Simulation summary

When CaP₃NOF₁₈ (P1) (element: O) is calculated with the Bethe-Salpeter equation for an X-ray absorption spectrum (on r²SCAN's bands), the BSE absorption cross-section at the first O K-edge peak is 9.17 Mb.
We ran the Bethe-Salpeter equation for an X-ray absorption spectrum (on r²SCAN's bands) on VOF₄ (P2₁/m) (element: O) and found that its BSE absorption cross-section at the first O K-edge peak is 1.99 Mb.
We ran the Bethe-Salpeter equation for an X-ray absorption spectrum (on r²SCAN's bands) on POF3 (P-3m1) and found that its BSE absorption cross-section at the first O K-edge peak is 2.28 Mb.
We ran the Bethe-Salpeter equation for an X-ray absorption spectrum (on r²SCAN's bands) on oxygen difluoride (Aea2) and found that its BSE absorption cross-section at the first O K-edge peak is 10.47 Mb.
When ScRuNOF6 (Ima2) is calculated with the Bethe-Salpeter equation for an X-ray absorption spectrum (on r²SCAN's bands), the BSE absorption cross-section at the first O K-edge peak is 6.82 Mb.